First-principles data

[PBE] tetragonal ordered Zr₀.₅Ti₀.₅O₂ (space group I4̄m2) (remark: doubtful: the cell and its end members may not have kept one structure): ΔH_mix relative to TiO₂ (I41/amd) and ZrO₂ (I41/amd) = 24.52 meV/atom